Calculated properties

magnesium antimonate (space group C2/m, No. 12) | AFQMC | E_coh 4.353 eV/atom
WZrO4 (space group Imm2), on the lattice of WMoO4 | SOGGA | mean density of states in a window of roughly ±0.2 eV centred on E_F 0.261 states/eV per atom
Sc2RuIr (space group Cmmm) | HSE06 | V/N 16.3 Å³ per atom
TiPtSSe3 (space group Pm, No. 6), -0.75% biaxial strain in the (100) plane | HSE06+D3(BJ) | calculated minimum vertical band gap 0.820 eV | E(ε) − E(0) 1.349 meV per atom | mean in-plane stress (negative in compression) -1.393 GPa
lithium orthotantalate (space group C2/m, No. 12) | r2SCAN+D3(BJ)-ATM | static ε_r 32.4
Cd3Sn3Se2Te4 (space group C2/m) | LDA | V/N 26.9 Å³ per atom
LiCuGa2Se2S2 (space group C2) | r2SCAN | V/N 20.7 Å³ per atom
Ba2RuCuN (space group P4/mmm) | MACE-MPA-0 (machine-learned potential) | lowest optical phonon frequency at Γ (imaginary shown as negative) 24.60 cm^-1